DFT results

## alpha-cristobalite SiO2 (101) surface carrying 4.9 × 10¹⁴ single silanols/cm², band of the Si-O stretch of OH bonded to Ru and Si (one mode per cell) at the reacting site before the step O-Ru(EtCp)* + N2H4 → O-Ru(NHNH2)* + EtCpH (earlier: Ru(EtCp)(dmpd) binds at O-H and loses dmpd as Hdmpd; dmpd = 2,4-dimethylpentadienyl), cell covering 1.6 square nanometres
DFT (PBEsol) results
remark: not checked against measurements; another conformer than in r2SCAN+rVV10; rough, from few k-points
infrared intensity (per cell, summed over both in-plane directions): 180 km/mol